## a-In-Ta-O (In:Ta = 5:1) containing an H_i defect, mean over sites
HSE06 results
remark: a learned potential made the glass; not checked against measurements; some of its traps are shallow in r2SCAN, and may ionise in a larger cell
formation energy difference ΔEf (OH adjacent to two trapped electrons − hydride, q = -1): -0.63 eV

## β-Si3N4(0001) with 6.0 Si-H and 6.0 NH per nm², etch step (*N)2(*NH)SiH + HF(g) → (*N)(*NH)SiHF + *NH (HF breaking the Si-N back bond (to *N)), 1.50 nm² cell
HSE06-D3(BJ)//r2SCAN+rVV10 results
calculated energy gap Eg of the thin slab with its surface states prior to the reaction: 4.91 eV
vacuum-referenced highest occupied eigenvalue of the slab prior to the step: -5.74 eV
vacuum-referenced lowest unoccupied eigenvalue of the slab prior to the step: -0.83 eV
calculated band gap of the thin slab with adsorbed products, including surface states: 4.94 eV

## O adsorbed on clean ZrN(100), coverage 2.4 nm⁻², 0.84 nm² cell
r2SCAN+rVV10 results
remark: a rebuilt layer, which a real surface needn't reach
q_O from Bader charge analysis, averaged over added O with 2 Zr in the first coordination shell: -1.22 e
d(O-Zr), mean for added O bonded to 2 Zr: 1.996 angstrom

## Si dangling bond (backed by two N and one O) with added S near the interface of SiO2 on Si3N4, 0.7 Å into the amorphous Si3N4 from interface 2
r²SCAN results
remark: one site in one model; a lower structure may be missing; the same calculation in HSE06 missed its lab check
(0/-1) charge transition level above the a-Si3N4 VBM: 1.16 eV